Calculated properties

Ge2 Mo1 Ni2 Pd1 in P4mm, uniaxial strain ε = -1% along [001] by HSE06 → density of electronic states g(E) within roughly 0.2 eV on either side of the Fermi level 0.490 states/eV per atom, energy relative to the unstrained structure 0.816 meV/atom, uniaxial stress σ (positive in tension) -1.958 GPa
Nb1 Zn2 in Immm, at the lattice parameters of NbPd2 by r²SCAN → density of electronic states g(E) within roughly 0.2 eV on either side of the Fermi level 0.927 states/eV per atom, mean carrier speed at the Fermi energy 3.160 10⁵ m/s
C49 titanium disilicide, ε = +4.5% along [001], all other strain components zero by rMS-RPBEl → density of electronic states g(E) within roughly 0.2 eV on either side of the Fermi level 0.277 states/eV per atom, energy relative to the unstrained structure 26.09 meV/atom, uniaxial stress σ (positive in tension) 12.47 GPa
BaZnIn3 in I4mm by r²SCAN → density of electronic states g(E) within roughly 0.2 eV on either side of the Fermi level 0.341 states/eV per atom